Computed values

Calculations on the (001) surface of OsAl2 [I4/mmm] (8.3 Å film) with WC (remark: doubtful: it includes the strain energy of another functional's geometry) yield a surface energy of 2.1 J/m². With DFT (r2SCAN), we obtain for the (010) surface of InGa2Sb3 [C2221] (9.4 Å film) (remark: doubtful: it includes the strain energy of another functional's geometry) a surface energy of 0.3 J/m². Calculations on a (001)-oriented orthorhombic Ru6Al5P surface [#71] (18.8 Å thick layer) with hybrid DFT (HSE06) (remark: doubtful: it includes the strain energy of another functional's geometry) yield a surface energy of 2.6 J/m². With PET-OMAD-S (machine-learned potential), we obtain for a (11-20)-oriented trigonal Mg2CdHgTe4 surface [#156] (6.9 Å thick layer) a surface energy of 0.3 J/m². Calculations on a (10-10)-oriented hexagonal Ti3Cu4Si2 surface [#189] (5.2 Å thick layer) with hybrid DFT (HSE06) (remark: doubtful: it includes the strain energy of another functional's geometry) yield a surface energy of 2.4 J/m². Calculations on a (10-11)-oriented rhombohedral Co3Ni2 surface [#166] (4.2 Å thick layer) with DFT (r2SCAN) yield a surface energy of 2.6 J/m². Calculations on the (100) surface of Mg6AuGa [I4/mmm] (12.3 Å film) with DFT (r2SCAN) yield a surface energy of 0.7 J/m². Calculations on a (110)-oriented monoclinic Ag4CuAl3 surface [#10] (12.3 Å thick layer) with HSEsol (remark: doubtful: it includes the strain energy of another functional's geometry) yield a surface energy of 1.0 J/m². Calculations on the (001) surface of Y3Se2S2 [C2/m] (6.8 Å film) with DFT (PBEsol) yield a surface energy of 0.5 J/m². Calculations on the (001) surface of Tl2CdGeSe4 [I-42m] (10.0 Å film) with DFT (PBEsol) yield a surface energy of 0.7 J/m². Calculations on a (10-10)-oriented hexagonal Pd2AgZn6 surface [#189] (19.2 Å thick layer) with vdW-DF-C09 (remark: doubtful: it includes the strain energy of another functional's geometry) yield a surface energy of 1.8 J/m². Calculations on a (110)-oriented tetragonal ZrTiPdIn surface [#99] (10.6 Å thick layer) with HSEsol (remark: doubtful: it includes the strain energy of another functional's geometry) yield a surface energy of 1.5 J/m². With PET-OMAD-S (machine-learned potential), we obtain for the (11-20) surface of Nb2CN [P3m1] (6.2 Å film) a surface energy of 2.6 J/m². Calculations on a (110)-oriented tetragonal La5PtZn4 surface [#123] (7.8 Å thick layer) with DFT (PBEsol) (remark: doubtful: the cells may differ in a second way, such as a distortion that only some of them made, so their differences needn't come from the stated change) yield a surface energy of 0.9 J/m². With HISS, we obtain for a (010)-oriented monoclinic SrCa5Se6 surface [#12] (12.6 Å thick layer) (remark: doubtful: it includes the strain energy of another functional's geometry) a surface energy of 0.9 J/m². Calculations on a (100)-oriented tetragonal WFe2Ni surface [#119] (3.6 Å thick layer) with DFT (r2SCAN) yield a surface energy of 2.8 J/m². With rev-vdW-DF2, we obtain for a (110)-oriented cubic AgAuPdSn surface [#216] (18.4 Å thick layer) (remark: doubtful: it includes the strain energy of another functional's geometry) a surface energy of 0.9 J/m². With HISS+SOC, we obtain for the (100) surface of BaMgS2 [Pnma] (14.3 Å film) (remark: doubtful: it includes the strain energy of another functional's geometry) a surface energy of 0.7 J/m². Calculations on the (100) surface of LaRuIrP2 [P4/nmm] (8.4 Å film) with DFT (PBEsol) yield a surface energy of 1.6 J/m². Calculations on a (100)-oriented monoclinic Ru2Rh3Pt4 surface [#12] (16.4 Å thick layer) with r²SCAN+SOC (remark: doubtful: it includes the strain energy of another functional's geometry) yield a surface energy of 2.9 J/m². With DFT (PBEsol), we obtain for a (101)-oriented tetragonal Ta4Ir5Zn surface [#123] (11.4 Å thick layer) a surface energy of 3.1 J/m². Calculations on a (10-11)-oriented trigonal MgBe2P2 surface [#164] (14.0 Å thick layer) with PBEsol+D3(BJ) (remark: doubtful: it includes the strain energy of another functional's geometry) yield a surface energy of 1.1 J/m². With DFT (PBEsol), we obtain for a (100)-oriented tetragonal Ta2NbGa2 surface [#127] (13.7 Å thick layer) a surface energy of 2.9 J/m². With DFT-LDA, we obtain for the (010) surface of Hf2ZrTiN2 [Amm2] (7.5 Å film) (remark: doubtful: it includes the strain energy of another functional's geometry) a surface energy of 2.7 J/m². Calculations on a (100)-oriented tetragonal TiPd5Cu2 surface [#139] (3.9 Å thick layer) with DFT (PBEsol) yield a surface energy of 1.9 J/m². Calculations on a (110)-oriented tetragonal Mn4FePtNi4 surface [#83] (14.1 Å thick layer) with DFT (r2SCAN) yield a surface energy of 1.9 J/m². Calculations on a (100)-oriented tetragonal LaGaAl3 surface [#107] (6.4 Å thick layer) with DFT (PBEsol) yield a surface energy of 1.1 J/m². With HISS+SOC, we obtain for a (010)-oriented monoclinic Sr2Bi2O2Te3 surface [#12] (8.5 Å thick layer) (remark: doubtful: it includes the strain energy of another functional's geometry) a surface energy of 0.4 J/m². With DFT (PBEsol), we obtain for a (10-10)-oriented hexagonal Ti2NiAl3 surface [#194] (4.4 Å thick layer) a surface energy of 1.9 J/m². Calculations on a (10-10)-oriented hexagonal Y3MnAl3Si2 surface [#189] (5.9 Å thick layer) with DFT (PBEsol) (remark: not the ground state) yield a surface energy of 1.6 J/m². With DFT (r2SCAN), we obtain for the (100) surface of Zr3GeO [Cmcm] (3.5 Å film) a surface energy of 1.7 J/m². With HISS+SOC, we obtain for the (100) surface of Fr2VOF5 [I4mm] (9.5 Å film) (remark: doubtful: it includes the strain energy of another functional's geometry) a surface energy of 0.1 J/m².